Calculated properties

Q: What does B3LYP give for monoclinic ordered ZnTe$_{0.375}$Se$_{0.625}$ (Cm)?
A: The theoretical minimum direct band gap is 2.055 eV.

Q: What does TM give for orthorhombic C$_{26}$H$_{18}$N$_4$Ni (Cmc2$_1$) (at 4.5 GPa)?
A: The theoretical minimum direct band gap is 1.169 eV.

Q: What does HSE06 give for cubic CsLi$_3$Ta$_4$O$_{12}$ (Im$\bar{3}$)?
A: The theoretical minimum direct band gap is 3.346 eV.

Q: What does PBEsol give for hexagonal CaZnPH (P6$_3$mc)?
A: The theoretical minimum direct band gap is 1.882 eV.

Q: What does HSE03 give for orthorhombic NaS (Cmce)?
A: The theoretical minimum direct band gap is 2.746 eV.

Q: What does rev-vdW-DF2 give for monoclinic CoI$_3$ (C2/m)?
A: The theoretical minimum direct band gap is 0.662 eV.

Q: What does PBEsol give for Li2HSbS4 (P1)?
A: The theoretical minimum direct band gap is 1.909 eV.

Task: estimate the DD-r2SCANH result for tetragonal Cs$_2$InBr$_5$ (P4/mmm).
Answer: theoretical minimum direct band gap 4.824 eV